{"formula": "Hf2ZrSnSe4S4", "sg": "C2/m", "xc": "DFT-HSE06", "remark": "doubtful: it includes the strain energy of another functional's geometry", "ΔH_mix relative to Hf2ZrSnSe8 (C2/m) and Hf2ZrSnS8 (C2/m) [meV atom⁻¹]": 9.558}
{"formula": "Hf2ZrSnSe6S2", "sg": "C2", "xc": "vdW-DF", "remark": "doubtful: it includes the strain energy of another functional's geometry", "ΔH_mix relative to Hf2ZrSnSe8 (C2/m) and Hf2ZrSnS8 (C2/m) [meV atom⁻¹]": 4.294}
{"formula": "Hf2ZrSnSe2S6", "sg": "Cm", "xc": "DFT-HSE06", "remark": "doubtful: it includes the strain energy of another functional's geometry", "ΔH_mix relative to Hf2ZrSnSe8 (C2/m) and Hf2ZrSnS8 (C2/m) [meV atom⁻¹]": 2.790}